| Compound | Symmetry | Theory | Remark | Enthalpy of mixing ΔH_mix from the Cmmm end members CrNi5 and VNi5 [meV atom⁻¹] |
|---|---|---|---|---|
| VCrNi10 | No. 12 | optB86b-vdW | doubtful: it includes the strain energy of another functional's geometry | -0.680 |